Calculated properties

compound  symmetry  system  theory  remark  result
MgZn2O3 (magnesium zinc oxide)  P3m1  point defect Mn_Zn (site 1 of 4), 1 in 12  BLYP  -  total spin magnetic moment of the cell 4.999 Bohr magnetons; highest spin magnetic moment among all atomic sites 4.380 Bohr magnetons
BaSrHf2O6 (barium strontium hafnium oxide)  Cmmm  point defect Fe_Hf, 25% Fe  GGA-PBE  -  total spin magnetic moment of the cell 4 Bohr magnetons; highest spin magnetic moment among all atomic sites 3.130 Bohr magnetons
SnSiC2  P3m1  neutral point defect V_C (site 1 of 6), 36-atom cell  GGA-PBE  doubtful: the moment doesn't fit the electron count, so bands are partly filled on this k-mesh  total spin magnetic moment of the cell 1.689 Bohr magnetons; highest spin magnetic moment among all atomic sites 0.478 Bohr magnetons
MoWSe4  P-3m1  neutral Se-on-Mo antisite, 36-atom cell  vdW-DF  doubtful  total spin magnetic moment of the cell 0.058 Bohr magnetons; highest spin magnetic moment among all atomic sites 0.023 Bohr magnetons
Na6Cl5Br  P2/m  neutral Na vacancy (site 4 of 4), 24-atom cell  RPBE  -  total spin magnetic moment of the cell 1 Bohr magnetons; highest spin magnetic moment among all atomic sites 0.160 Bohr magnetons
Ge2SiN4  P2_1/m  point defect C_N (site 3 of 4), 1 in 16  PBE+D3(BJ)  -  total spin magnetic moment of the cell 0.999 Bohr magnetons; highest spin magnetic moment among all atomic sites 0.372 Bohr magnetons
Ga4AlP3As2  Cm  neutral point defect V_P (next to 2 Al and 2 Ga), 30-atom cell  GGA-PBE  doubtful: the moment doesn't fit the electron count, so bands are partly filled on this k-mesh  total spin magnetic moment of the cell 0.771 Bohr magnetons; highest spin magnetic moment among all atomic sites 0.063 Bohr magnetons
CsRbIn2Te4 (cesium rubidium indium telluride)  C2  point defect P_Te (site 2 of 2), 1 in 16  GGA-PBEsol  -  total spin magnetic moment of the cell 1 Bohr magnetons; highest spin magnetic moment among all atomic sites 0.350 Bohr magnetons
Ba2AlTaO6 (barium aluminum tantalum oxide)  Fm-3m  neutral point defect V_Ba, 40-atom cell  GGA-PBE  doubtful: the moment doesn't fit the electron count, so bands are partly filled on this k-mesh  total spin magnetic moment of the cell 0.657 Bohr magnetons; highest spin magnetic moment among all atomic sites 0.027 Bohr magnetons
GeSi2N4  Cc  point defect Sb_Ge, 1 in 4  GGA-PBE  -  total spin magnetic moment of the cell 0.926 Bohr magnetons; highest spin magnetic moment among all atomic sites 0.177 Bohr magnetons
Mg3Zn2O5  C2/m  neutral Zn vacancy, 30-atom cell  GGA-PBEsol  -  total spin magnetic moment of the cell 1.909 Bohr magnetons; highest spin magnetic moment among all atomic sites 0.196 Bohr magnetons
In3Ga2AlN6 (indium gallium aluminum nitride)  Cm  point defect Hg_Ga (site 1 of 2), 1 in 6  r²SCAN  -  total spin magnetic moment of the cell 1 Bohr magnetons; highest spin magnetic moment among all atomic sites 0.228 Bohr magnetons
RuAsP  Pmn2_1  point defect Co_Ru, 1 in 8  DFT-LDA  doubtful: the moment doesn't fit the electron count, so bands are partly filled on this k-mesh  total spin magnetic moment of the cell 0.785 Bohr magnetons; highest spin magnetic moment among all atomic sites 0.484 Bohr magnetons
TiSTe  -  neutral Te vacancy in a sheet, under +3% of biaxial strain in its plane, 36-atom cell  HSE03  -  total spin magnetic moment of the cell 2.004 Bohr magnetons; highest spin magnetic moment among all atomic sites 0.275 Bohr magnetons
W2Mo2S5Se3  P3m1  neutral point defect V_Mo (site 1 of 2), 36-atom cell  PBE+D3(BJ)  doubtful: the moment doesn't fit the electron count, so bands are partly filled on this k-mesh  total spin magnetic moment of the cell 1.15 Bohr magnetons; highest spin magnetic moment among all atomic sites 0.112 Bohr magnetons
Mn3Ir intermetallic  P6_3/mmc  point defect Mo_Mn, 8.33% Mo  GGA-PBE  doubtful: the cells may be in different spin or electronic states, so their differences needn't come from the stated change  total spin magnetic moment of the cell 1.199 Bohr magnetons
beta-Y2Si2O7  -  point defect Ga_Si, 12.5% Ga  r²SCAN  -  total spin magnetic moment of the cell 1 Bohr magnetons; highest spin magnetic moment among all atomic sites 0.559 Bohr magnetons
SrTiO3 (strontium titanium oxide)  P4/mmm  neutral point defect V_O (site 1 of 2), under +1.5% of biaxial strain in the (001) plane, 30-atom cell  PBEsol+U  doubtful  total spin magnetic moment of the cell 1.969 Bohr magnetons
cubic PbF2  -  point defect O_F, 1 in 16  GGA-PBEsol  -  total spin magnetic moment of the cell 1 Bohr magnetons; highest spin magnetic moment among all atomic sites 0.479 Bohr magnetons
NaBiSn2O6 (sodium bismuth tin oxide)  R3  point defect In_Sn (site 2 of 2), 1 in 6  GGA-PBEsol  -  total spin magnetic moment of the cell 0.932 Bohr magnetons; highest spin magnetic moment among all atomic sites 0.153 Bohr magnetons
BaTiO3 (barium titanium oxide)  Pm  neutral point defect V_O (next to 1 Ti), 30-atom cell  GGA-PBE  doubtful  total spin magnetic moment of the cell 0.163 Bohr magnetons; highest spin magnetic moment among all atomic sites 0.063 Bohr magnetons
Mo2SSe3  P3m1  point defect Sb_Se (site 3 of 3), 1 in 12  PBE+D3(BJ)  doubtful  total spin magnetic moment of the cell 0.474 Bohr magnetons; highest spin magnetic moment among all atomic sites 0.058 Bohr magnetons
Hf2ZrS6 (hafnium zirconium sulfide)  P-3m1  neutral point defect V_Hf, 36-atom cell  vdW-DF-cx  doubtful: the moment doesn't fit the electron count, so bands are partly filled on this k-mesh  total spin magnetic moment of the cell 1.708 Bohr magnetons; highest spin magnetic moment among all atomic sites 0.186 Bohr magnetons
rhombohedral Sb2Se3  R-3m  neutral point defect V_Se (6-fold site), 35-atom cell  HSE  doubtful  total spin magnetic moment of the cell 0.000 Bohr magnetons
Pb3ZrTi2O9 (lead zirconium titanium oxide)  Cm  point defect Cl_O (site 3 of 6), 1 in 18  RPBE  doubtful: the moment doesn't fit the electron count, so bands are partly filled on this k-mesh  total spin magnetic moment of the cell 0.563 Bohr magnetons; highest spin magnetic moment among all atomic sites 0.287 Bohr magnetons
SnP2O6  R3  point defect Si_P (site 1 of 2), 12.5% Si  vdW-DF-C09  -  total spin magnetic moment of the cell 1 Bohr magnetons; highest spin magnetic moment among all atomic sites 0.255 Bohr magnetons
CdB2ZrO6  R-3  Si substituting for B, 1 in 8  GGA-PBE  -  total spin magnetic moment of the cell 1 Bohr magnetons; highest spin magnetic moment among all atomic sites 0.228 Bohr magnetons
Al2AsP  P3m1  neutral point defect V_P, 36-atom cell  HSE  -  total spin magnetic moment of the cell 1 Bohr magnetons; highest spin magnetic moment among all atomic sites 0.061 Bohr magnetons
thortveitite (Sc2Si2O7)  C2/m  Mg substituting for Sc, 25% Mg  DFT-LDA  -  total spin magnetic moment of the cell 0.977 Bohr magnetons; highest spin magnetic moment among all atomic sites 0.115 Bohr magnetons
wurtzite MgTe  P63mc  As substituting for Te, 1 in 18  DFT-LDA  doubtful: the moment doesn't fit the electron count, so bands are partly filled on this k-mesh  total spin magnetic moment of the cell 0.750 Bohr magnetons; highest spin magnetic moment among all atomic sites 0.314 Bohr magnetons
NaIO2F2  Cmcm  Pb substituting for Na, 1 in 4  GGA-PBEsol  doubtful  total spin magnetic moment of the cell 0.334 Bohr magnetons; highest spin magnetic moment among all atomic sites 0.070 Bohr magnetons
ZrGeO4  P4/nbm  neutral F interstitial, 24-atom cell  GGA-PBE  doubtful: the moment doesn't fit the electron count, so bands are partly filled on this k-mesh  total spin magnetic moment of the cell 0.875 Bohr magnetons; highest spin magnetic moment among all atomic sites 0.071 Bohr magnetons